Simulation summary

At the GGA-PBEsol level, ZrSnS₂ in R-3m, rhombohedral shows a DOS within ~0.2 eV of EF of 0.562 states/eV per atom and a mean Fermi speed of 5.487 10⁵ m/s.
According to PET-OMAD-S (machine-learned potential), ZnPb₂H₆ in I4/mmm, tetragonal (remark: without LO-TO splitting) has an ω_max(Γ) of 1268 cm^-1.